Computed values

[r2SCAN with HSE06 band edges] crystalline Hf3Au on amorphous ZrO2 (remark: a learned potential made the glass; doubtful): hole Schottky barrier = 4.296 eV
[r2SCAN+rVV10] tetragonal Cu2ZnGeSe4 (101) deposited on hexagonal MoS2 (0001): ideal work of separation (W_sep) = 0.24 J m⁻², closest atomic contact across the interface = 3.31 angstrom, interface dipole barrier = -0.09 eV
[r2SCAN] As_Si at the abrupt SiO2/Si(111) interface, sheet concentration of 0.65×10¹⁴ atoms/cm² (remark: includes band bending; an idealized interface; this method failed its lab check): ΔV_dopant (electron energy, SiO2 − Si) = -0.53 eV
[r2SCAN+rVV10] hexagonal Ti5Si3 (0001) deposited on rhombohedral Bi4Se3 (0001): ideal work of separation (W_sep) = 2.28 J m⁻², closest atomic contact across the interface = 2.53 angstrom, contact potential difference Φ(film) − Φ(substrate) = -2.07 eV